DFT results

amorphous B70Mg30 oxide by r2SCAN+rVV10 (remark: a learned potential made the glass) => density ρ 2.367 g/cm³, elastic modulus 72.0 GPa, mean cation coordination number 3.74, mean nearest-neighbour bond distance 1.649 angstrom, per-atom formation energy -2.65 eV per atom
a-Ge14Sb33Se53 by r2SCAN+rVV10 (remark: a learned potential made the glass) => density ρ 5.056 g/cm³, elastic modulus 20.0 GPa, mean coordination number 2.68, mean nearest-neighbour bond distance 2.593 angstrom, per-atom formation energy -0.138 eV per atom
amorphous Fe58B33Zr9 by DFT (r2SCAN) (remark: a learned potential made the glass) => density ρ 6.927 g/cm³, mean coordination number 11.5, mean nearest-neighbour bond distance 2.453 angstrom, per-atom formation energy -0.0914 eV per atom
amorphous Mo50Ta50 by DFT (r2SCAN) (remark: a learned potential made the glass) => density ρ 13.24 g/cm³, mean coordination number 12.9, mean nearest-neighbour bond distance 2.950 angstrom, per-atom formation energy 0.187 eV per atom
amorphous 58SiO2·33ZnO·9SrO by r2SCAN+rVV10 (remark: a learned potential made the glass) => density ρ 3.317 g/cm³, elastic modulus 59.3 GPa, mean cation coordination number 4.22, mean nearest-neighbour bond distance 1.868 angstrom, per-atom formation energy -2.64 eV per atom
a-Fe58Si11B31 by DFT (r2SCAN) (remark: a learned potential made the glass) => density ρ 6.666 g/cm³, mean coordination number 11.6, mean nearest-neighbour bond distance 2.386 angstrom, per-atom formation energy -0.0401 eV per atom
amorphous 58ZrO2·42MgO by r2SCAN+rVV10 (remark: a learned potential made the glass) => density ρ 4.683 g/cm³, elastic modulus 128 GPa, mean cation coordination number 5.73, mean nearest-neighbour bond distance 2.088 angstrom, per-atom formation energy -3.40 eV per atom
amorphous Si62Sr38 oxynitride with 6% N by r2SCAN+rVV10 (remark: a learned potential made the glass) => density ρ 3.350 g/cm³, elastic modulus 68.0 GPa, mean cation coordination number 5.08, mean nearest-neighbour bond distance 2.133 angstrom, per-atom formation energy -3.03 eV per atom